First-principles data

Crystal, Space group, System, Theory, Remark, Result
interstitial F atom beneath the Ir(100) surface, -, "1.7 F/nm², most stable site at a depth of 2.15–4.3 Å", BEEF-vdW on rescaled rev-vdW-DF2 geometries, "the same calculation in rev-vdW-DF2 missed its lab check on pure metals; the real surface reconstructs, unlike this one", reaction energy for HF(g) → F(absorbed) + ½ H2(g) (negative if exothermic) 6.49 eV; energy relative to adsorbed F 6.47 eV
amorphous HfF4, -, "reaction Hf(C2H5)4* → Hf vacancy + Hf(C2H5)4(g) at a top Hf atom (originally bonded to 6 F), 1.39 nm² cell", rev-vdW-DF2//r2SCAN+rVV10, not checked against measurements; one site of one small amorphous model, etch product desorption energy 1.23 eV
H-decorated N dangling bond with two Si neighbours near the interface of Si3N4 on the polar surfaces of GaN, -, "1.8 Å deep in a-Si3N4 on N-face GaN (000-1), interface 2", DFT (r2SCAN), one site in one model; a lower structure may be missing; not checked against measurements, "ΔE_rxn for passivation at E_F = (E_C + E_V)/2 of GaN (molecular H2 reservoir, negative = exothermic) -2.08 eV"
β-Si3N4, -, "(Ti_Si–Mg_Si) defect complex, total magnetic moment 0 μB for q = -2 and 1 μB for q = -3", DD-r2SCAN, the pair isn't bound at some charges, mass-weighted structural difference ΔQ = (Σ m_i ΔR_i²)^½ between charge states -2 and -3 1.01 amu^½ Å; ΔR_max between charge states -2 and -3 0.10 Å
reaction Al(C2H5)2(Cp)* → Al(C2H5)(Cp)* + C2H5* on Al/Cu-terminated η2-CuAl(001) (axes b < c < a), -, -, r2SCAN+rVV10//rev-vdW-DF2, the same calculation in rev-vdW-DF2 missed its lab check, "apparent activation barrier, referenced to the gas-phase reactant -1.49 eV"
a free-standing (001) film of 6 cation layers cut from antipolar orthorhombic (Pbca) Hf0.5Zr0.5O2, -, "indexed on a 10.0 × 5.2 × 5.1 Å cell, Hf and Zr in alternate planes, bare, doped with 2 La for Hf and 1 O vacancy per 53 Å² cell, dopants in the middle layers", PBEsol on r2SCAN+rVV10 geometries, not checked against measurements; the doped film is only metastable, energy to incorporate lanthanum from hexagonal La2O3 while expelling monoclinic HfO2 0.303 eV per La; absolute change in vacuum-level offset upon doping 0.50 eV
"bare Si(100), with buckled dimers (p(2×2))", -, "C atom (bonded to H and 2 C, and to Si of the surface) of intact adsorbed Pt(MeCp)Me3, coverage 0.85 per nm²", r2SCAN ΔSCF on r2SCAN+rVV10 geometries, "not checked against measurements; partly dissociated, with a bond stretched by over 18%; at best metastable, as a reacted form is lower", "core-level C 1s binding-energy shift (relative to C bonded to H, 2 C and Pt in gaseous Pt(MeCp)Me3, 1.41, 1.43 and 2.33 Å from its heavy neighbours) -0.82 eV; initial-state part of the C 1s shift (relative to C bonded to H, 2 C and Pt in gaseous Pt(MeCp)Me3, 1.41, 1.43 and 2.33 Å from its heavy neighbours) 0.59 eV"
rocksalt PbS, -, O_i center, hybrid DFT (HSE06), -, "nearest-neighbour O–S distance, charge state 0 1.63 Å; nearest-neighbour O–Pb distance, charge state -2 2.30 Å"
the reaction Al(CH3CH(CH2)CH3)2(dmap)* → Al(CH3CH(CH2)CH3)(dmap)* + CH3CH(CH2)CH3* on Al/Cu-terminated θ-CuAl2(101), -, dmap: 1-dimethylamino-2-propoxide, RPBE//rev-vdW-DF2, -, "activation energy (E_a) relative to the adsorbed reactant state 1.14 eV; apparent activation barrier, referenced to the gas-phase reactant 1.21 eV"
gaseous Ir(SiH2Cl)Cl4, -, -, ωB97X-D3(BJ), "a species has a lower, rearranged form", permanent electric dipole moment (μ) 1.52 D
Co-Al compound CoAl, Pm-3m, (100) equi-biaxial tensile straining with free Poisson relaxation perpendicular to the plane, DFT-PBEsol, not checked against measurements; in r2SCAN an instability sets in before the peak, first-peak true stress of the perfect crystal in biaxial tension 32.8 GPa; nominal equibiaxial strain at the stress maximum 24 %
reactant complex of the gas-phase abstraction Ir(Me-amd)(CO)2 + NH2 → Ir(CH3NC(CH2)NCH3)(CO)2 + NH3, -, "doublet; Me-amd: N,N'-dimethylacetamidinate", ωB97X-D3(BJ), -, "S − ΣS(free reactants) at 298 K, 1 bar -119.1 J/(mol K); Hirshfeld group charge Q of the atoms originating from the first reactant 0.01 e; net unpaired spin population on the atoms from the first reactant 0.01"
ordinary Si-O bond near the interface of SiO2 with Si(001), -, "0.5 Å into the Si from interface 1, total charge 0, reaction: Si-O + H2O → Si-OH + H-O", HISS, one path at one site in one model; not checked against measurements, "ΔE_IS vs. neutral site + H2O(g) -0.12 eV; TS energy referenced to the separated reactants, neutral site and gas-phase H2O 1.54 eV; relative energy of the final state (zero: separated neutral site and H2O gas molecule) 0.73 eV"
2H-stacked MoSe2 (P63/mmc) in which antimony substitutes for 2.08% of the selenium atoms (impurity density 6.7×10²⁰ cm⁻³), -, "layered bulk crystal, periodic neutral dopants, pristine r2SCAN+rVV10 cell, no SOC", HSE06 on r2SCAN+rVV10 geometries, this method missed its lab check, Drude effective mass for an equal density of holes in the rigid bands of the undoped host 0.911 mₑ; bare plasma energy for the same number of holes in the rigid bands of the undoped host 1.01 eV
A-type La2O3, -, "Fe_La center, total magnetic moment 6 μB for q = +1 and 5 μB for q = 0", DFT (r2SCAN), "the spin is unsure; the host also self-traps holes; from an extrapolated curve; such barriers missed their lab check, and real ones can be far lower", "classical activation energy for hole capture at charge 0, from the CC diagram 0.15 eV; Marcus activation energy for hole capture by the defect in charge state 0 0.17 eV"
wurtzite AlN, -, "(H_i–Hf_Al) defect complex, charge +1, spin 1/2, about Cs symmetry, nucleus: Hf with 5 N at 2.03 to 2.92 Å and 1 H at 2.08 Å, part of the defect, 2.08 Å from the atom with the most spin", hybrid DFT (HSE06), this charge is never the stable one; the isotropic part lacks core polarization, Hf-177 isotropic HFCC -21.8 MHz; dipolar ¹⁷⁷Hf hyperfine coupling constant T (A∥ = a_iso + 2T) 11.6 MHz
a Si dangling bond (backed by two Si and one Ge) near the interface of SiO2 on Si0.5Ge0.5(001) strained to Si, -, "0.8 Å into the Si0.5Ge0.5 from interface 2, total charge +1, reaction: Si-H + H on an anion → bare Si + H2", r2SCAN + transition-state theory with a kT/h prefactor, one path at one site in one model; the same calculation in HSE06 missed its lab check, "log10 k_r (s⁻¹, ZPE-corrected, T = 125 °C) 8.2; log10 k_r (s⁻¹, ZPE-corrected, T = 400 °C) 10.4"
TiSi2, Fddd, "randomly placed In atoms on Si sites, 11.9 per 100 lattice sites, or 18% of the Si sites", r2SCAN on PBEsol geometries, -, approximate Ti share of the projected DOS at the Fermi level 76 %; approximate Si share of the projected DOS at the Fermi level 12 %; approximate In share of the projected DOS at the Fermi level 12 %
α-cristobalite SiO2(101) with 4.9 single silanols per nm², -, "band of the Mo-O stretch of OH bonded to Mo (one mode per cell) at the reacting site before the step O-MoCl3(OH)* + H2O → O-MoCl2(OH)2* + HCl (earlier: MoCl5 binds at O-H and loses Cl as HCl, then H2O replaces the grafted group's Cl with OH, releasing HCl), 1.6 nm² cell", rev-vdW-DF2, -, mean length of the bonds involved in the stretch 1.871 Å
amorphous In-Zn mixed oxide with a molar In-to-Zn ratio of 1:2, -, "O atom (bonded to 1 In and 3 Zn; 3.60 Å from the defect) at an O vacancy (charge 0; the missing O was bonded to 2 In and 1 Zn; nearest metals Zn at 1.6 Å, In at 1.7 Å, In at 1.8 Å, In at 3.3 Å and Zn at 3.6 Å)", DFT (r2SCAN), not checked against measurements; a learned potential made the glass; with the core hole its sign may differ, "ΔE_B(O 1s, initial state) with respect to the pristine-film O average 0.27 eV; initial-state O 1s core-level binding energy shift relative to the same atom in the defect-free structure -0.15 eV"
adsorbate-free CoSi2(111) cut to expose an intact Si-Co-Si sandwich layer, -, "Cl atom (bonded to Si and Co of the surface) of reacted MoOCl4 (split into Cl2MoO (on Co and Si), Cl (on Si) and Cl (on Co and Si)), surface coverage 0.91 nm⁻²", r2SCAN ΔSCF on r2SCAN+rVV10 geometries, "its lab check passed, but had no case like this; other products may be lower", "E_B(Cl 2p3/2) (E_F = 0, calibrated to one experimental line) 198.85 eV"
the reaction Si2H6* → 2 SiH3* on Si-terminated TaSi2(10-12) precovered with 6.5 I per nm², -, 1.53 nm² cell, harmonic transition-state theory on rev-vdW-DF2, "this method missed its lab check on clean surfaces' barriers; the surface itself rearranges; an adsorbed state may be short-lived; the layer rearranges into a higher form than its reference, and a lower one may exist; the search may have missed a lower arrangement of the layer; no saddle, and the path may rise further", log10 of the forward rate constant in s⁻¹ at 200 °C -7.9; log10 of the forward rate constant in s⁻¹ at 300 °C -4.9; log10 of the forward rate constant in s⁻¹ at 400 °C -2.8
amorphous Ga-Zn mixed oxide with a molar Ga-to-Zn ratio of 1:1, -, "O atom (bonded to 1 Ga and 3 Zn; 2.76 Å from the defect) at interstitial H (charge -1; as H on metal; nearest metals Zn at 1.7 Å, Zn at 1.7 Å, Zn at 2.8 Å, Zn at 3.1 Å and Ga at 3.2 Å)", DFT (r2SCAN), "not checked against measurements; a learned potential made the glass; usually not the lowest form at this charge; without the cell's charged background, about 0.2 eV higher per unit of positive charge; with the core hole its sign may differ", "ΔE_B(O 1s, initial state) with respect to the pristine-film O average 0.26 eV; initial-state O 1s core-level binding energy shift relative to the same atom in the defect-free structure -0.46 eV"
F⁻ attack on a Zr(OH)3-OZr(OH)3 cluster representing ZrO2 with Zr–O bond rupture in aqueous medium, -, "explicit solvation by 6 further H2O, 1 mol dm⁻³ etchant, mechanism in which the metal first coordinates the new ligand", LC-ωPBE-D3(BJ)/SMD//B3LYP-D4, "this method missed its lab check; the metal has fewer neighbors than in many solids, so may react far more easily than its film; the metal may hold too few waters; ωB97M-V's barriers on metals are below measured ones; forms with a further bridge, which can be much lower, were left out", Gibbs free energy barrier at 25 °C (largest rise from the reactants or any preceding minimum) 54.8 kJ mol⁻¹; base-10 logarithm of the per-bond Eyring rate in s⁻¹ at 25 °C and an etchant concentration of 1 mol L⁻¹ 3.2
Mo3Si (molybdenum silicide), Pm-3n, Zn_Si center, PBEsol on r2SCAN geometries, not checked against measurements, solution energy of Zn relative to bulk Zn and bulk Si 1.26 eV
monoclinic ZrO2, -, "Ir_Zr center, total magnetic moment 1 μB for q = -2 and 0 μB for q = -3", HISS, one charge is never the lowest (negative U); such values missed their lab check, "Franck–Condon shift d_FC in charge state -2, from the geometry of charge state -3 0.97 eV; S_HR in charge state -2, from the geometry of charge state -3 32; effective phonon energy ħΩ in charge state -2, along the -2/-3 configuration coordinate 24 meV; Franck–Condon shift d_FC in charge state -3, from the geometry of charge state -2 1.09 eV; S_HR in charge state -3, from the geometry of charge state -2 31; effective phonon energy ħΩ in charge state -3, along the -2/-3 configuration coordinate 29 meV"
HfSiO4, I41/amd, "La on Hf's site next to La on Hf's site, charge 0, spin 1, about C1 symmetry, nucleus: Si with 4 O at 1.59 to 1.65 Å, 1.65 Å from the atom with the most spin", r2SCAN on HSE06 geometries, the defect's images may have set the spin's place, Voronoi spin population of the atom -0.010 electrons
Si dangling bond (backed by three Si) with added SH near the interface of SiO2 on Si0.75Ge0.25(001) strained to Si, -, "in the Si0.75Ge0.25, 0.8 Å away from interface 2", HISS, "one site in one model; the site was built around H, so may be tight; a lower structure may be missing; its depth differs with its charge; not checked against measurements", "dissociation energy into the defect plus a free SH radical (positive if bound), charge 0 conserved 2.40 eV; ΔE_b (positive if bound) relative to a free SH radical for E_F = E_VBM(Si0.75Ge0.25) 2.40 eV; E_b (>0 bound, free SH radical reference) at midgap E_F of Si0.75Ge0.25 2.40 eV; SH dissociation energy to the free SH radical, Fermi level at the conduction-band edge of Si0.75Ge0.25 2.23 eV"
oxygen vacancy (V_O) in amorphous indium gallium tin oxide with In:Ga:Sn = 4:1:1, -, "E_F − E_CBM = 0, Δμ = 0 with respect to ½O2", DD-PBE0, a learned potential made the glass; not checked against measurements, formation energy spread (1σ) over sites at charge +2 0.76 eV
one H2S molecule on free-standing monolayer 1H-MoS2 with a vacancy of one Mo and all its six S neighbours, -, dissociated and chemisorbed, rev-vdW-DF2 on r2SCAN+rVV10 geometries, "one such state, which may not be the lowest", "net spin moment 2 μB; size of the largest atomic magnetic moment antiparallel to the main moment, integrated over its PAW sphere 0.20 μB; magnitude of the largest atomic moment in its PAW sphere 0.47 μB"
"AlH(CH3)(ads) on (Al,Rh)-terminated RhAl(110) with Cl preadsorbed at 5.9 nm⁻²", -, A = 1.01 nm², rev-vdW-DF2, this method missed its lab check on clean surfaces; a bond is so stretched that an adsorbate may be little more than its pieces, ΔE_ads relative to the clean surface (positive = weaker adsorption) -0.02 eV
polar orthorhombic (Pca21) ZrO2 with Ga on 6.25% of the cation sites and compensating vacancies on 1.56% of the O sites, -, "clamped to the polar phase's (111) plane at +2% biaxial strain, in its own lowest orientation, one quasi-random Zr30Ga2O63 cell", DFT (r2SCAN), not checked against measurements, ΔE vs. polar Pca21 film 0.0 meV per formula unit